Calculated properties

Compound  Space group  Functional  Result
trigonal MnFe<sub>4</sub>Co  P3m1, trigonal  MEAM (force field)  C<sub>44</sub> 42.06 GPa; Poisson's ratio ν<sub>H</sub> in the Hill approximation 0.370; longitudinal wave velocity of the polycrystalline aggregate 5.527 km/s; v<sub>t</sub> (polycrystal) 2.508 km/s; Debye temperature from elastic wave velocities 370.4 K
tetragonal V<sub>4</sub>Ru<sub>4</sub>Ni<sub>5</sub>  I4/m, tetragonal  PET-OMat-S (machine-learned potential)  C<sub>44</sub> 120.4 GPa; Poisson's ratio ν<sub>H</sub> in the Hill approximation 0.326; longitudinal wave velocity of the polycrystalline aggregate 5.985 km/s; v<sub>t</sub> (polycrystal) 3.041 km/s; Debye temperature from elastic wave velocities 437.0 K
rhombohedral Pb<sub>3</sub>Sn<sub>2</sub>Se<sub>4</sub>Te  R3m, rhombohedral  PBEsol  C<sub>44</sub> 48.41 GPa; Poisson's ratio ν<sub>H</sub> in the Hill approximation 0.257; longitudinal wave velocity of the polycrystalline aggregate 3.485 km/s; v<sub>t</sub> (polycrystal) 1.994 km/s; Debye temperature from elastic wave velocities 216.0 K
CaZnPH  P63mc  PET-OMAD-S (machine-learned potential)  C<sub>44</sub> 49.14 GPa; Poisson's ratio ν<sub>H</sub> in the Hill approximation 0.176; longitudinal wave velocity of the polycrystalline aggregate 6.088 km/s; v<sub>t</sub> (polycrystal) 3.819 km/s; Debye temperature from elastic wave velocities 495.2 K
HfNbV2C4  R3m  PET-OMAD-S (machine-learned potential)  C<sub>44</sub> 189.4 GPa; Poisson's ratio ν<sub>H</sub> in the Hill approximation 0.242
tetragonal Zn<sub>2</sub>SnSiAs<sub>4</sub>  I-42m, tetragonal  PBEsol  C<sub>44</sub> 48.22 GPa; Poisson's ratio ν<sub>H</sub> in the Hill approximation 0.272; longitudinal wave velocity of the polycrystalline aggregate 4.742 km/s; v<sub>t</sub> (polycrystal) 2.655 km/s; Debye temperature from elastic wave velocities 309.4 K
CaMgZn2Al  I-4m2  SevenNet-l3i5 (machine-learned potential)  C<sub>44</sub> 22.62 GPa; Poisson's ratio ν<sub>H</sub> in the Hill approximation 0.331
tetragonal Cr<sub>3</sub>Al<sub>4</sub>  I4/mmm, tetragonal  PET-OMat-S (machine-learned potential)  C<sub>44</sub> 126.5 GPa; Poisson's ratio ν<sub>H</sub> in the Hill approximation 0.252; longitudinal wave velocity of the polycrystalline aggregate 7.347 km/s; v<sub>t</sub> (polycrystal) 4.229 km/s; Debye temperature from elastic wave velocities 586.1 K
Ba5Au2O8  I4/mmm  SevenNet-l3i5+D3(BJ) (machine-learned potential)  C<sub>44</sub> 27.88 GPa; Poisson's ratio ν<sub>H</sub> in the Hill approximation 0.315; longitudinal wave velocity of the polycrystalline aggregate 4.077 km/s; v<sub>t</sub> (polycrystal) 2.120 km/s; Debye temperature from elastic wave velocities 270.7 K
tetragonal ScZr<sub>4</sub>Co<sub>5</sub>  P4/mmm, tetragonal  MACE-MPA-0 (machine-learned potential)  C<sub>44</sub> 34.85 GPa; Poisson's ratio ν<sub>H</sub> in the Hill approximation 0.351; longitudinal wave velocity of the polycrystalline aggregate 4.963 km/s; v<sub>t</sub> (polycrystal) 2.380 km/s; Debye temperature from elastic wave velocities 315.5 K
rhombohedral Ag<sub>4</sub>Cu<sub>3</sub>Al  R3m, rhombohedral  SevenNet-0 (machine-learned potential)  C<sub>44</sub> 18.95 GPa; Poisson's ratio ν<sub>H</sub> in the Hill approximation 0.401; longitudinal wave velocity of the polycrystalline aggregate 3.816 km/s; v<sub>t</sub> (polycrystal) 1.549 km/s; Debye temperature from elastic wave velocities 209.0 K
rhombohedral NiCu<sub>3</sub>Al  R3m, rhombohedral  EAM (force field)  C<sub>44</sub> 21.38 GPa; Poisson's ratio ν<sub>H</sub> in the Hill approximation 0.347; longitudinal wave velocity of the polycrystalline aggregate 4.124 km/s; v<sub>t</sub> (polycrystal) 1.996 km/s; Debye temperature from elastic wave velocities 287.2 K